[DFT (r2SCAN)] GdB12H12 [Cc]: m(Gd) = 6.77 μB
[r²SCAN+U] Cs2NaFeF6 [Fm-3m]: Fe–F nearest-neighbor distance = 1.96 Å, Na–F nearest-neighbor distance = 2.40 Å, Cs–F nearest-neighbor distance = 3.09 Å
[r²SCAN+U] NaGdCu6O8 [Pm-3, No. 200]: ΔH_f = -1.3 eV per atom
[DFT (r2SCAN)] Rb5Tl3O [Cmcm, No. 63]: average electron effective mass = 0.56 m0
[r²SCAN+rVV10] C7H10CuO10 [P-1, No. 2]: spin splitting between the valence band edges = 0.26 eV, absolute difference between majority- and minority-spin CBM energies = 0.63 eV
[r²SCAN shifted to the HSE06 gap] Ba4CdRe2O12 [R3m]: lowest photon energy with direct absorption coefficient α_dir ≥ 1 μm⁻¹ = 3.36 eV, computed energy difference ΔE (absorption onset minus band gap) = 0.03 eV, lowest photon energy with direct absorption coefficient α_dir ≥ 10 μm⁻¹ = 3.86 eV, α_dir(589 nm) = 0.00 per μm, theoretical maximum power conversion efficiency of a 0.5 μm thick solar cell from direct absorption = 2.0 %
[DFT (r2SCAN)] Rh2PtZn4 [I4/mmm, No. 139]: N_4d(E_F) of Rh in states/(eV·Rh atom) = 0.23, N_5d(E_F) of Pt in states/(eV·Pt atom) = 0.10, N_3d(E_F) of Zn in states/(eV·Zn atom) = 0.008
[DFT (r2SCAN)] NbAuZn [P4/nmm, No. 129]: average volume per atom = 16 A^3/atom
[r²SCAN+rVV10 shifted to the HSE06 gap] Cs2Bi2ZnSe5 [Pnma, No. 62]: computed energy difference ΔE (absorption onset minus band gap) = 0.12 eV, lowest photon energy with direct absorption coefficient α_dir ≥ 10 μm⁻¹ = 2.76 eV, α_dir(589 nm) = 0.00 per μm, theoretical maximum power conversion efficiency of a 0.5 μm thick solar cell from direct absorption = 18.2 %
[DFT (r2SCAN)] CeTcH4 [Ama2, No. 40]: Tc–H nearest-neighbor distance = 1.72 Å, Ce–H nearest-neighbor distance = 2.43 Å
[r²SCAN shifted to the HSE06 gap] BaBe8As6 [R-3, No. 148]: computed energy difference ΔE (absorption onset minus band gap) = 0.68 eV, lowest photon energy with direct absorption coefficient α_dir ≥ 10 μm⁻¹ = 2.78 eV, α_dir(589 nm) = 4.2 per μm, theoretical maximum power conversion efficiency of a 0.5 μm thick solar cell from direct absorption = 13.6 %
[DFT (r2SCAN)] Zn2InGa6 [C2/m, No. 12]: electric field gradient (EFG) V_zz at zinc nuclei = -5.67 ×10²¹ V/m², Zn quadrupolar asymmetry parameter η_Q = 0.90, abs(C_Q) for Zn = 16.7 MHz, highest zero-field quadrupole resonance frequency of the Zn nuclei = 4.50 MHz, electric field gradient (EFG) V_zz at indium nuclei = 7.85 ×10²¹ V/m², In quadrupolar asymmetry parameter η_Q = 0.30